Computed values

Within DFT-r2SCAN, ScGeBO5 in P2_1/c is found to have a volume of 10 Å³/atom. Cu11O6 in P2_1/c was studied in DFT-r2SCAN, where its formation energy equals -0.5 eV/atom. Within DFT-r2SCAN, beryllium molybdate in I-4 is found to have a density of 2.45 g/cm³, an energy above competing phases of 13 meV/atom and a cohesive energy of 5.82 eV/atom. Within DFT-r2SCAN, Sr2AgCdSnBi in P3m1 is found to have a bulk modulus of 40 GPa. yttrium hexaboride in Pm-3m was studied in DFT-r2SCAN, where its magnetic moment equals 0.0 μB/atom. Within r2SCAN+U+rVV10, PbCuO2 in P-3m1 is found to have a gain of the lowest order found, collinear or not, over the try's own of 1.7 meV per magnetic atom, a gain of a non-collinear order with the crystal held of 3.4 meV per magnetic atom, an angle between the nearest spins that lie on no one line of 120 °, a gain of a non-collinear order over the lowest collinear one of 1.7 meV per magnetic atom, a gain of a non-coplanar order over the lowest flat or collinear one of 0.0 meV per magnetic atom and a lead of the lowest order, collinear or not, over parallel spins of 33 meV per magnetic atom. Ti2Co2NiCuIn2 in P-4m2 was studied in DFT-PBEsol, where its theoretical band gap equals 0.0 eV. Within DFT-r2SCAN, LaFeSiH in P4/mmm is found to have a largest atomic moment of 2.48 μB, a magnetisation of 0.00 T, a size of the spin polarisation at Fermi level of 0.00 % and a lead of parallel spins over the best other order of -43 meV per magnetic atom. TiNb4Se8 in P6_3/mmc was studied in r2SCAN+rVV10, where its largest atomic moment equals 0.60 μB, its magnetisation equals 0.01 T, its size of the spin polarisation at Fermi level equals 44 % and its lead of parallel spins over the best other order equals 26 meV per magnetic atom. Ag3ZnO2 in P-4m2 was studied in DFT-r2SCAN, where its volume equals 15 Å³/atom. Within DFT-r2SCAN, Ba3FeTiN4 in P-42m is found to have a formation energy of -0.8 eV/atom. Within r2SCAN+rVV10, AlSn3Sb3 in Pnma is found to have a density of 6.23 g/cm³, an energy above competing phases of 152 meV/atom, a cohesive energy of 3.14 eV/atom and a states at Fermi level of 0.14 per eV per atom. ZnGa6PbAs8(211) in F-43m was studied in DFT-r2SCAN, where its surface energy equals 0.8 J/m2. V4Fe3Si in Fmm2 (double counting: fixed, bands: pbesol, kelvin: 600) was studied in PBEsol+DMFT at 600 K with a fixed double counting, where its magnetic ions' share of the states at the poorer edge of the gap by DMFT, taken as 0 if there is no gap or a wide band sets it equals 0.00 %. Within DFT-r2SCAN, YTi4N5 in P1 is found to have a volume of 11 Å³/atom. Within DFT-r2SCAN, K3SrF5 in P-6m2 is found to have a magnetic moment of 0.0 μB/atom.